Simulation summary

When Nb2Rh2InSb in I-42d is calculated with r2SCAN, the electron band mass is 0.32 m₀.

When MgAl2O4 in R3m is calculated with r2SCAN, the electron band mass is 0.46 m₀.

We ran r2SCAN+rVV10 on Tl2DyBiS4 in P2/m and found that its electron band mass is 0.26 m₀.

We ran r2SCAN on CsPO2S in P21/c and found that its electron band mass is 0.46 m₀.

When Rb2KCl3 in Immm is calculated with r2SCAN+rVV10, the electron band mass is 0.44 m₀.

We ran r2SCAN on Ag2Be2F7 in C2/m and found that its electron band mass is 6.00 m₀.

When sodalite-type C4A3 is calculated with r2SCAN, the electron band mass is 0.48 m₀.

When Ra2LaCu2CoO7 in Pmmm is calculated with r2SCAN+U, the electron band mass is 0.79 m₀.